diamond cubic silicon, Cᵢ-Sn_Si complex, charge -1, Cs symmetry, local vibrational mode: the highest of 4 found about its light atoms; RPBE at r2SCAN's lattice (remark: the defect has a further local mode, which wasn't calculated); ω_harm (64-site cell, 1 k-point) 1042 cm-1
an O vacancy holding one H in amorphous In-W oxide (In:W = 5:1), Fermi level at the conduction band minimum, against ½O2 and ½H2; hybrid DFT (HSE06) (remark: a learned potential made the glass; not checked against measurements; single trapped electrons weren't searched, and may be lower in hybrids; some of its traps are shallow in r2SCAN, and may ionise in a larger cell); standard deviation of the site-dependent formation energy for the charge state q = -1 0.48 eV
reaction Al(Me-amd)I2* → AlI2* + Me-amd* on Al/Cu-terminated θ-CuAl2(101), Me-amd: N,N'-dimethylacetamidinate; harmonic transition-state theory on r2SCAN+rVV10//rev-vdW-DF2 (remark: the same calculation in rev-vdW-DF2 missed its lab check on barriers; a lower minimum than the products' lies just after the saddle); log10 of the reverse rate constant in s⁻¹ at 300 °C, per site at unit coverages 13.1
hydroxylated (0001) surface of hexagonal La₂O₃ with 10.0 OH groups per nm², surface O atom (bonded to 3 La, and to Hf of the adsorbate; 0.3 Å below the adsorbate-free surface's top heavy atom) beside the adsorbed product of the step O-H* + O-Hf(C5H5)(NMe2)2* → (O)2Hf(C5H5)(NMe2)* + HNMe2 (earlier: HfCp(NMe2)3 binds at O-H and loses NMe2 as HNMe2), coverage 0.83 per nm²; PBEsol ΔSCF on r2SCAN+rVV10 geometries (remark: its lab check passed, but had no case like this; one of several forms of this termination; the surface is metastable, as it has a lower form; the product may have lower forms; a little less sure, as it converged slowly); O 1s binding energy (referenced to the vacuum level of the adsorbate-free surface, calibrated to one measured line) 533.20 eV
Mg at the Ir/α-Al₂O₃ coincidence phase boundary, (111) plane of Ir against the Al-terminated (0001) plane of α-Al₂O₃, substituting on the most open Ir site, one solute atom per 0.77 nm², matched at 3:1 surface cells, rotated by 30°, Al2O3 strained by -1.1% and -1.1%; DFT (r2SCAN) (remark: not checked against measurements; an idealized interface, with no sites tried inside the Al2O3; the cell's two interfaces act on each other across the thin layer); energy change on moving the solute from a substitutional site in bulk Ir to the segregation site -0.53 eV
HfZrO4 in Pc, N on O's site next to Y on Zr's site, polar orthorhombic phase, Hf and Zr in alternate (001) planes, charge +2, on the O site with 2 Hf at 2.04 to 2.13 Å and 1 Zr at 2.17 Å, atom: Y with 7 O at 2.14 to 2.98 Å, part of the defect; DFT (r2SCAN); QTAIM atomic charge of Y in the ground state 2.24 e
m-hafnium oxide, Irᵢ, charge 0, spin 1/2, about C1 symmetry, nucleus: Hf with 7 O at 2.09 to 2.27 Å and 1 Ir at 2.55 Å, 2.55 Å from the atom with the most spin; r2SCAN on HSE06 geometries (remark: hardly checked against measurements for such a metal; this charge is never the stable one; the isotropic part lacks core polarization); isotropic hyperfine coupling constant of ¹⁷⁷Hf 24.8 MHz; dipolar ¹⁷⁷Hf hyperfine coupling constant T (A∥ = a_iso + 2T) 4.95 MHz
Mo(110)/double-layer graphene coincidence interface containing F, one solute atom per 1.12 nm², matched at 16:22 surface cells, rotated by 6.2°, graphene strained by -0.1% and -2.6%; rev-vdW-DF2 (remark: the same calculation in r2SCAN missed its lab check; an idealized interface, with no sites tried inside the graphene); Rice-Wang cohesion enhancement per segregant atom on the graphene fracture face (negative values indicate embrittlement) 1.50 eV
amorphous InGaZnO₄ with an amorphous Al₂O₃ overlayer, added N atom (bonded to 1 Ga at 1.93 Å, 1 Al at 1.95 Å and 2 In at 2.14 to 2.29 Å; 0.6 Å into the amorphous InGaZnO4 from the interface) at an O vacancy with 2 N in place of 2 O beside it (charge 0; 0.6 Å into the amorphous InGaZnO4 from the interface) in a stack; PBEsol ΔSCF on HSE06 geometries (remark: atoms' shifts narrowly missed their lab check; one small model of the interface; includes a wider rearrangement of the stack); N 1s core-level binding energy referenced to the a-InGaZnO₄ VBM (calibrated against one experimental line) 394.99 eV
the first transition state in the aqueous oxidation of the Si-Si bond of SiH(SiH3)2-SiH3 (a cluster model of silicon) by H2O2, 2 further explicit waters, etchant at 1 mol/L, multistep oxidation; at this point: Si-O forms; ωB97M-V/SMD//B3LYP-D4; Wiberg bond order (WBO) of the silicon–silicon bond to the leaving group 0.97; IAO charge on the central Si atom 0.00 e; IAO partial charge of the leaving silicon atom 0.47 e
Cl adatom on Al/Ni-terminated NiAl(110) with 7.5 CH₃ per nm² preadsorbed, 0.94 nm² cell; optB88-vdW//rev-vdW-DF2 (remark: the same calculation in rev-vdW-DF2 missed its lab check on clean surfaces; the layer has a lower arrangement that the search missed); adsorption energy E_ads (negative = bound) -3.74 eV; adsorption energy relative to that on the clean surface (positive = destabilized) -0.45 eV
TiSi in Pnma, (110) surface, FeB-type structure, axes b < c < a, 15.9 Å slab, relaxed in the 1×1 cell, cut between atomic planes 0.47 Å apart, with Ti outermost on both sides, for the outermost Ti atom; DFT (r2SCAN); outward relaxation relative to the bulk-terminated position -0.28 angstrom; lateral displacement relative to the bulk-terminated position 0.14 angstrom; Bader charge 1.16 e; closest Ti-Si contact 2.467 angstrom
wurtzite gallium nitride, Mg_Ga-Al_Ga complex, charge 0, spin 1/2, about C1 symmetry, nucleus: Mg with 4 N at 2.04 to 2.05 Å, part of the defect, 2.05 Å from the atom with the most spin; r2SCAN on HSE06 geometries (remark: may not be the lowest state of this charge; not fully relaxed; the cell is far too small for this state); CQ(²⁵Mg) -1.01 MHz; atomic spin population (Voronoi partitioning) 0.001 electrons
clean Y₂O₃(111), bixbyite (D5_3) structure, reaction YCl3(THF)2* + 3 H* (on O) → Y vacancy holding 3 H + YCl3(THF)2(g) at a top Y atom (originally bonded to 5 O), 1.94 nm² cell; r2SCAN+rVV10 (remark: not checked against measurements; a state may be metastable); energy required for desorption of the etch product 5.98 eV
NH₂ adsorbate on Ir(111) predosed with 1.9 hfac per square nanometre, 1.61 nm² cell, hfac: hexafluoroacetylacetonate; optB88-vdW//rev-vdW-DF2 (remark: the same calculation in rev-vdW-DF2 missed its lab check on clean surfaces; the layer rearranges into a higher form than its reference, and a lower one may exist); ΔE_form (ref. NH₃(g) and H₂(g)) -0.55 eV
Os (osmium) in P6₃/mmc, suspended (0001)-oriented film, 1.08 nm in thickness,, 5 atomic layers, with 7.7 H atoms/nm² adsorbed in an ordered layer on the top face, 300 K, current along [11-20]; PBEsol on rescaled r2SCAN geometries (remark: not checked against measurements); ballistic-limit G/W 19.5 G₀/nm; Sharvin conductance per unit area 1.40 ×10¹⁵ S/m²; per-area ballistic conductance ratio (G/A)/(G/A)_bulk 1.18; conductivity normalised by its bulk value at the same constant τ 0.844; ballistic conductance normalised by that of the bare film for the same transport direction 0.879